Computed values

SnGe3HfSiN8 (space group Pm) was studied in LDA (remark: doubtful: the differences between the cells may be largely numerical noise or rounding), where its hole eff. mass (directional harmonic avg.) equals 1.571 m_e.
Ba3BPO3 (space group P63/mmc) (-1% equibiaxial strain in (0001)) was studied in r2SCAN, where its energy relative to the unstrained structure equals 1.860 meV atom⁻¹ and its mean in-plane normal stress in the tension-positive convention equals -1.350 GPa.
Within PBE+D3(BJ), WSTe (space group R3m) (at 2 GPa) is found to have a relative volume change of -3.165 %.
tetragonal rutile stannic oxide (+1% equibiaxial strain in (001)) was studied in PBEsol, where its lowest optical-branch frequency at the BZ center (negative for an imaginary mode) equals 111.3 cm-1.
Within PBEsol, Ta3Ga2 (space group P4/mbm) is found to have a mean atomic volume of 16.4 Å³ per atom.
ordered AlAs0.75Sb0.25 (space group R3m) (+3.6% equibiaxial strain in (10-10)) was studied in PBEsol, where its mean atomic volume equals 25.6 Å³ per atom.
TiTaCu2 (space group Fm-3m) was studied in MACE-MPA-0 (machine-learned potential) (remark: without LO-TO splitting), where its highest phonon wavenumber at q = 0 (without LO–TO splitting) equals 203 cm-1.
Ga5B2N7 (space group R3m) was studied in PET-OMat-S (machine-learned potential), where its polycrystalline shear modulus in the Voigt-Reuss-Hill approximation equals 38.80 GPa, its E_Hill equals 109.2 GPa, its elastic stiffness c11 equals 234.5 GPa, its elastic stiffness c12 equals 231.6 GPa, its elastic stiffness c13 equals 91.47 GPa and its elastic stiffness c33 equals 492.5 GPa.